crystal & symmetry & system & theory & remark & result \\
\hline
SnZnO$_{2}$ & P$\bar{1}$, #2 & neutral native Sn interstitial, 32-atom cell, chemical potentials of the pure elements & BEEF-vdW & doubtful: it includes the strain energy of another functional's geometry & defect formation energy 2.23 eV \\
Hf3WPd4Si4 & Pm & - & SevenNet-0 (machine-learned potential) & - & incompressibility 183 GPa \\
InBiSe$_{2}$ & R3m, #160 & (11$\bar{2}$0) surface plane, film 4.2 angstroms in thickness & HSEsol & - & calculated electronic band gap 2.17 eV \\
SrPtO$_{3}$ & Cmcm, #63 & neutral H in an interstitial position, 30-atom cell, chemical potentials of the pure elements & HSE & doubtful: it includes the strain energy of another functional's geometry & defect formation energy 0.71 eV \\
Ba$_{3}$Sr$_{4}$ & I4/mmm, #139 & - & GGA-PBEsol & - & incompressibility 11 GPa \\
Sc$_{4}$AsTe$_{3}$ & I4/mmm, #139 & I substitutional on Te (site 1 of 2), sublattice concentration 1/12 & DFT-LDA & doubtful: it includes the strain energy of another functional's geometry & substitutional energy 0.69 eV \\
PbZnSeTe & - & Tl substitutional on Pb in a sheet, sublattice concentration 1/9 & HISS & doubtful & total spin moment m$_{s}$ of the cell 1 μB \\
Cd5S3SeTe & Imm2 & (100) surface, 4.3 Å film & r²SCAN & - & electron affinity 3.60 eV \\
K$_{6}$Pt$_{3}$Ge$_{2}$C$_{16}$N$_{18}$ & C2/m, #12 & mid pair & r²SCAN & - & binding energy E$_{b}$ of the defect pair (negative for attraction) -2.919 eV \\
Mg$_{4}$Pt$_{2}$Ga$_{3}$ & C2/m, #12 & - & GGA-PBEsol & - & incompressibility 80 GPa \\
ordered Ba$_{0.5}$Sr$_{0.5}$MgSi & P4mm, #99 & neutral antisite Sr on the Mg sublattice, supercell size: 24 atoms & GGA-PBEsol & - & density of states within about 0.4 eV of the Fermi energy 0.191 states/eV per atom \\
ZrPtSe$_{2}$Te$_{2}$ & P$\bar{3}$m1, #164 & neutral Se vacancy, supercell size: 24 atoms & rVV10 & - & density of states within about 0.4 eV of the Fermi energy 0.469 states/eV per atom \\
Ta$_{5}$Si$_{3}$ (pentatantalum trisilicide) & Fmmm, #69 & Cd substitutional on Ta (4-fold site), sublattice concentration 1/20 & r2SCAN+SOC & - & density of states within about 0.4 eV of the Fermi energy 0.349 states/eV per atom \\
Na2MnSnSe4 & P-4 & - & DFT-LDA & - & max. atomic spin moment m$_{s}$ 4.597 μB \\
CuAl2-type AgIn$_{2}$ & - & Al substitutional on Ag, sublattice concentration 1/8 & SG4 & - & density of states within about 0.4 eV of the Fermi energy 0.363 states/eV per atom \\
Ag$_{4}$Zn & C2/m, #12 & (001) surface plane, film 9.0 angstroms in thickness & AM05 & doubtful & density of states within about 0.2 eV of the Fermi energy 0.280 states/eV per atom \\
Sc$_{4}$RhNi$_{2}$ & R$\bar{3}$m, #166 & (0001) surface plane, film 14.4 angstroms in thickness & HSE & - & workfunction 2.71 eV \\
CuGaSi$_{2}$O$_{6}$ & R3, #146 & neutral antisite Cu on the Si sublattice (site 1 of 2), supercell size: 40 atoms & GGA-PBEsol & - & calculated largest gap near E$_{F}$ 1.494 eV; calculated HOMO-LUMO energy gap ΔE$_{HL}$ 0.088 eV \\
NbW$_{4}$S$_{8}$Se$_{2}$ & Cm, #8 & free-standing 2D crystal, number of layers: 1 & r2SCAN+rVV10 & - & cleavage energy E$_{cl}$ 0.39 J m-2 \\
Zn$_{2}$HfSiO$_{6}$ & R3, #146 & - & HSE & - & calculated density 7.255 g/cm^3; mean nearest-neighbor separation 1.861 Å; a-axis length 5.054 Å; c lattice constant 13.45 Å; avg. distance from Hf to its 6 NNs 2.071 Å; avg. distance from Si to its 6 NNs 1.802 Å \\
Ag$_{6}$InSb & I4/mmm, #139 & - & optB88-vdW & doubtful: it includes the strain energy of another functional's geometry & formation energy from the elements 0.07 eV per atom \\
NbSeSI2 & P-1 & - & OFR2 & - & calculated electronic band gap 1.41 eV \\
IrSn$_{2}$ & - & (311)-cut slab, thickness ≈ 8 Å, Ga substituted for the outermost Sn & HSE & - & density of states within about 0.2 eV of the Fermi energy 0.435 states/eV per atom \\
Ti$_{5}$TaSb$_{2}$ & P$\bar{4}$m2, #115 & neutral antisite Ti on the Ta sublattice, supercell size: 32 atoms & HSE & - & density of states within about 0.4 eV of the Fermi energy 1.104 states/eV per atom \\